Calculated properties

Crystal  Symmetry  Method  Result
Hf6Zr7AsN12  P-6m2  DFT (PBEsol)  crystal density 10.27 g/cm^3; decomposition energy (negative if stable) 35 meV per atom; total density of states (TDOS) at EF 0.18 per eV per atom
FePt2  I4/mmm  DFT (r2SCAN)  crystal density 17.18 g/cm^3; decomposition energy (negative if stable) 5 meV per atom; atomisation energy per atom 5.65 eV atom⁻¹; total density of states (TDOS) at EF 0.57 per eV per atom
MnNi2ZnN  P4/mmm  DFT (r2SCAN)  crystal density 7.58 g/cm^3; decomposition energy (negative if stable) 91 meV per atom; atomisation energy per atom 4.01 eV atom⁻¹; total density of states (TDOS) at EF 0.39 per eV per atom
VSbO5  P41212  r²SCAN+U+rVV10  crystal density 3.90 g/cm^3; decomposition energy (negative if stable) -10 meV per atom
RbK3Cu12Se8  P-3m1  DFT (r2SCAN)  crystal density 4.28 g/cm^3; decomposition energy (negative if stable) 35 meV per atom; atomisation energy per atom 3.43 eV atom⁻¹
In3TaO7  P-1  DFT (r2SCAN)  crystal density 7.80 g/cm^3; decomposition energy (negative if stable) 99 meV per atom; atomisation energy per atom 5.36 eV atom⁻¹
CuMg2ScTe4  I-4  r²SCAN+rVV10  crystal density 4.37 g/cm^3; decomposition energy (negative if stable) 118 meV per atom; atomisation energy per atom 3.61 eV atom⁻¹
Ag2AlO2  R-3m  DFT (r2SCAN)  crystal density 7.79 g/cm^3; decomposition energy (negative if stable) 53 meV per atom; atomisation energy per atom 4.70 eV atom⁻¹; total density of states (TDOS) at EF 0.07 per eV per atom